Computed values

r2SCAN predicts that O8Rb3W2 (P-1, No. 2) has a volumetric mass density of 5.23 g/cm³, a ΔE vs. competing phases of 62 meV/atom and an E_coh per atom of 5.37 eV/atom.

r2SCAN+rVV10 gives the O9SW2 (100) surface (P21/c, No. 14) a VBM depth below vacuum (semi-local functional) of 9.53 eV and an E_vac − E_CBM (semilocal DFT) of 7.66 eV.